First-principles data

We ran GGA-PBEsol on tetragonal LiCuGa2Se4 (space group I-4) and found that its elastic tensor component C13 is 44.08 GPa, its elastic tensor component C33 is 74.80 GPa, its elastic tensor component C44 is 31.01 GPa, its VRH Poisson's ratio is 0.310, its longitudinal wave speed c_L in a polycrystal is 4.132 km s⁻¹ and its transverse wave speed c_T in a polycrystalline solid is 2.168 km s⁻¹.
When tetragonal CsRbTe (space group P4/nmm) (biaxial ε_∥ = -3%, (001) plane) is calculated with HSE, the calculated band gap is 2.65 eV.
We ran GGA-PBEsol on trigonal ordered AlP0.5Sb0.5 (space group P3m1) (uniaxially strained by -3% along [11-20]) (remark: doubtful: the gap is so narrow that the bands may be crossed or inverted) and found that its calculated band gap is 0.08 eV.
When rhombohedral Ca2NH (space group R-3m) is calculated with vdW-DF3-opt1, the calculated band gap is 2.00 eV.